DFT results

When Al substitutionals on Ti sites at the (101) TB in C54 TiSi2 (1.24 solute atoms per nm², with a the shortest axis and c the longest) is calculated with DFT (r2SCAN) (remark: not checked against measurements), the segregation energy relative to the equivalent site in bulk TiSi2 (negative if bound), most stable site is -0.22 eV.